First-principles data

A Ga atom (bonded to 4 O at 1.82 to 1.87 Å) (the highest in coupling of 3 such) in amorphous indium gallium oxide with an atomic In:Ga ratio of 1:5 (pristine structure from quench run 4) was studied in LAK on r²SCAN geometries (remark: such values missed their lab check; a learned potential made the glass), where its ⁷¹Ga QCC (C_Q) equals 18.9 MHz.
A Ga atom (bonded to 4 O at 1.80 to 1.86 Å) in amorphous indium gallium zinc oxide with an atomic ratio of In:Ga:Zn = 1:4:1 (pristine structure from quench run 6) was studied in LAK on r²SCAN geometries (remark: such values missed their lab check; a learned potential made the glass), where its ⁷¹Ga QCC (C_Q) equals -17.7 MHz.
Within HSE06 on r²SCAN geometries, a Ga atom (bonded to 5 O; 3.78 Å from the defect) at an O vacancy with one H 3.0 Å away (charge -1; as H on metal; the missing O was bonded to 2 Ga and 1 Zn; the metals nearest to the vacant site are Zn at 1.8 Å, In at 2.0 Å, In at 2.5 Å, Ga at 3.3 Å and Ga at 3.5 Å) in amorphous indium gallium zinc oxide with an atomic ratio of In:Ga:Zn = 2:3:1 (remark: such values missed their lab check; a learned potential made the glass; metals trap two of the electrons, and in HSE06 such forms are almost never as stable as charge +1; includes a lasting rearrangement of the glass) is found to have a ⁷¹Ga QCC (C_Q) of -15.9 MHz.
A Ga atom (bonded to 4 O; 2.51 Å from the defect) at an O vacancy with one H 4.4 Å away (charge +1; as H on metal; the missing O was bonded to 1 In and 2 Ga; the metals nearest to the vacant site are Ga at 2.1 Å, Ga at 2.5 Å, In at 2.7 Å, In at 3.1 Å and Ga at 3.2 Å) in amorphous indium gallium oxide with an atomic In:Ga ratio of 2:1 was studied in DFT-r2SCAN (remark: such values missed their lab check; a learned potential made the glass), where its ⁷¹Ga QCC (C_Q) equals -19.0 MHz and its electric field gradient asymmetry parameter equals 0.85.